Simulation summary

When the reaction O-[C8H11O2Si]* + MoO2Cl2 → O-MoOCl2(O[C8H11O2Si])* at a full inhibitor layer of trimethoxy(phenyl)silane (bound by SiPh(OMe)3 + H* → SiC8H11O2* + CH4O; 2.1 per nm²), less one molecule per cell, on non-crystalline SiO$_2$ with 4.1 surface OH groups per square nanometer (cell footprint 1.45 nm²) is calculated with r2SCAN+rVV10 (remark: one patch of a glass that a learned potential made; the reference layer relaxed to a lower form; the slab has a lower form), the net Bader charge of the reacting Si atom at the TS is 3.22 e and the net Bader charge of the reacting Mo atom at the TS is 2.55 e.